[r2SCAN] ordered Sn0.25Ge0.5Si0.25 in I-42d: optical dielectric constant calculated with r2SCAN = 16.16
[r2SCAN] MgZn2S3 in Cmc21: optical dielectric constant calculated with r2SCAN = 4.76
[r2SCAN] ordered In0.25Al0.75N in Cm: optical dielectric constant calculated with r2SCAN = 4.81
[r2SCAN] ordered InSe0.75S0.25 in P6_3/mmc: optical dielectric constant calculated with r2SCAN = 6.83
[r2SCAN] CeK2O3 in C2/m: optical dielectric constant calculated with r2SCAN = 3.71
[r2SCAN] BiCsSiS4 in P2_1/c: optical dielectric constant calculated with r2SCAN = 4.92
[r2SCAN] BiCsO2 in C2/c: optical dielectric constant calculated with r2SCAN = 3.62
[r2SCAN] Ba2P2S6 in P21/c: optical dielectric constant calculated with r2SCAN = 4.64
[r2SCAN] zircon VLuO4: optical dielectric constant calculated with r2SCAN = 4.12
[r2SCAN] TiS3 in P2_1/m: optical dielectric constant calculated with r2SCAN = 9.71
[r2SCAN] HgSrS2 in R-3m: optical dielectric constant calculated with r2SCAN = 3.91
[r2SCAN] SnCdAg2SeS3 in Pc: optical dielectric constant calculated with r2SCAN = 7.00
[r2SCAN] ordered Hg0.4Cd0.6Te0.2Se0.8 in Imm2: optical dielectric constant calculated with r2SCAN = 9.61
[r2SCAN] monoclinic NbAlO4: optical dielectric constant calculated with r2SCAN = 3.90
[r2SCAN] MgCu2GeTe4 in I-42m: optical dielectric constant calculated with r2SCAN = 12.38
[r2SCAN] Ta2Zn3O8 in C2/c: optical dielectric constant calculated with r2SCAN = 4.17